First-principles data

r²SCAN run on Zr5Ge3Te [Aea2] finished: theoretical band gap Eg = 0.0 eV
r²SCAN run on InGa3Ge2S2 [Pc] finished: V/N = 23 Å³/atom
r²SCAN+U, with Gd³⁺ and U = 5 eV run on BaGd2O4 (barium gadolinium oxide) [Pnma], U: 5, valence: 3 finished: energy position of the topmost occupied 4f state from r²SCAN+U = -4.7 eV, lowest empty 4f level in r2SCAN+U = 7.0 eV
r²SCAN run on intermetallic SrTa19Ru10 [P4/mmm] finished: E_form = -0.3 eV per atom
r²SCAN+rVV10 run on CsAuUSe3 (cesium gold uranium selenide) [Cmcm] (remark: the magnetic order is undecided) finished: largest site-resolved magnetic moment = 2.03 Bohr magnetons, μ0M = 0.13 T, energy advantage of parallel spin alignment over the best alternative arrangement = 0.0 meV per magnetic atom
r²SCAN+rVV10 run on GaAsO4 [P2_1/c] finished: shear modulus G = 51 GPa, Young's modulus = 132 GPa
r²SCAN run on Bi2WO6 (bismuth tungsten oxide) [P2_12_12_1] finished: magnetic moment per atom = 0.0 μ_B/atom
r²SCAN+rVV10 run on intermetallic NaCu9 [P4/nmm] finished: mean specific surface energy of the Wulff polyhedron = 0.66 J/m^2, relative area of the most exposed facet family in the Wulff construction = 70 %, Wulff shape flatness = 4.56, elongation of the Wulff shape = 1, sphericity of the Wulff shape = 0.64, ΔEf (5 nm particle) = 0.182 eV per atom
r²SCAN run on Ti3N4 (titanium nitride) [Cmmm] finished: magnetic moment per atom = 0.0 μ_B/atom
r²SCAN+rVV10 run on Ru2TiSi (ruthenium titanium silicide) [Fm-3m], elements: metals finished: formation energy of the most stable exchange antisite pair = 1.51 eV
r²SCAN run on LaHfTaO6 (lanthanum hafnium tantalum oxide) [P312] finished: magnetic moment per atom = 0.0 μ_B/atom
HSE06 run on La12BiNb3O28 [Pm] finished: E_form = -3.2 eV per atom
r²SCAN run on Mg4Ni3O8 (magnesium nickel oxide) [Cmmm], (010) surface (remark: may be polar) finished: surface energy per unit area = 1.2 J/m^2
the study of adsorption in HSE06+D4 (starting from r²SCAN's structures) run on NiGeO3 [R-3], (0001) surface, slab: large finished: ΔE_ads(OH) at the HSE06-D4 level = 1.28 eV
r²SCAN run on rammelsbergite (NiAs2) finished: magnetic moment per atom = 0.0 μ_B/atom
r²SCAN run on K2TeO4 [Pnma] finished: theoretical band gap Eg = 3.3 eV
optB86b-vdW run on ThPa2Te9 [P21/c] finished: E_form = -0.8 eV per atom
r²SCAN run on ThHf2N2 (thorium hafnium nitride) [R-3m] finished: density ρ = 12.67 g cm⁻³, decomposition energy (negative if stable) = 93 meV/atom, cohesive energy Ec = 7.09 eV per atom, Fermi-level density of states = 0.61 per eV per atom
r²SCAN run on Ca2ZrO3 [P63/mmc], (20-23) surface (remark: may be polar) finished: surface energy per unit area = 1.2 J/m^2
r²SCAN run on YBiSc2(BO3)4 [P-1] finished: self-trapped electron level depth = 2.42 eV, EST (electron) = 0.81 eV, EST (electron localised on a metal or metalloid) = 0.81 eV
r²SCAN run on Sr2ZnO2Se [R3m] finished: magnetic moment per atom = 0.0 μ_B/atom
B3LYP run on Nb3S4 (niobium sulfide) [P6_3/m] finished: magnetic moment per atom = 0.0 μ_B/atom
HSE06 run on ZnScGaO4 (zinc scandium gallium oxide) [P2/m] finished: theoretical smallest direct gap = 4.29 eV, density ρ = 5.10 g cm⁻³, decomposition energy (negative if stable) = 26 meV/atom
r²SCAN+rVV10 run on BeGa2Te4 (beryllium gallium telluride) [I-4] finished: shear modulus G = 27 GPa, Young's modulus = 66 GPa